Zr single atom on a free-standing 1H-MoSe₂ monolayer with a single O-for-Se substitution in the top Se layer, binding site reached from above, in-plane periodic sheet, 81 atoms per cell excluding the adatom
functional: r²SCAN+rVV10
highest filled level relative to the vacuum (on the atom's side): -4.11 eV
lowest empty level relative to the vacuum (on the atom's side): -3.80 eV